| crystal | system | theory | remark | result |
|---|---|---|---|---|
| α-cristobalite SiO₂(101) with 4.9 single Si-OH groups per nm² | reaction O-SiMe3* + Al2Me6 → O-Al2Me5* + SiMe4 (inhibitor's displacement; following O-H* + SiMe3(NMe2) → O-SiMe3* + HNMe2; the grafted Si is bonded to one O of the surface), 1.63 nm² cell | r2SCAN+rVV10 | - | transition-state interatomic distance of the Al–O bond made in the reaction 1.82 Å; transition-state interatomic distance of the Si–C bond made in the reaction 2.44 Å; TS bond length of the Si–O bond that is cleaved 2.16 Å; TS bond length of the Al–C bond that is cleaved 2.03 Å; lower bound on the imaginary vibrational wavenumber of the transition state 189 cm^-1 |
| amorphous Al2O3 with 7.2 OH per nm² | reaction AlMe3 → AlMe2* + Me* (AlMe3 = trimethylaluminium), 1.11 nm² cell | r2SCAN+rVV10 | one patch of a glass that a learned potential made; other bonds change too; the slab has a lower form | d_TS(Al–O) of the bond formed in the reaction 3.02 Å; d_TS(C–Al) of the bond formed in the reaction 2.42 Å; d_TS(Al–C) of the bond cleaved in the reaction 2.07 Å; lower bound on the magnitude of the imaginary vibrational frequency at the transition state 78 cm^-1 |
| bare (0001) face of cobalt | reaction AlMe2(OiPr) → AlCH3* + CH3* + C3H7O* (in which further bonds part too; AlMe2(OiPr) = isopropoxodimethylaluminium), 0.84 nm² cell | r2SCAN+rVV10 | other bonds change too | d_TS(Al–O) of the bond cleaved in the reaction 2.69 Å; lower bound on the magnitude of the imaginary vibrational frequency at the transition state 117 cm^-1 |